First-principles data

amorphous phase of InGaZnO$_4$ (3 K/ps quench), O atom (bonded to 2 In and 1 Ga; to 2 In, 1 Ga and 1 Zn without the defect; 2.49 Å from the defect) at an O vacancy (charge +2; the missing O was bonded to 1 In, 2 Ga and 1 Zn; nearest metals In at 2.2 Å, Zn at 2.4 Å, Ga at 2.5 Å, Ga at 2.8 Å and In at 3.1 Å) by LAK on r²SCAN geometries (remark: such values missed their lab check; a learned potential made the glass) => electric quadrupole coupling constant C_Q of the O-17 nucleus 4.42 MHz